DFT results

Crystal  Space group  Theory  Result
C₃H₄N₆O₂  P2₁/c  HSE06  theoretical VBM–CBM gap 4.6 eV
ZrPd₄Sn  Cmmm  r2SCAN  wavelength of the reflectance dip 480 nm; reflectivity at the dip wavelength 43 %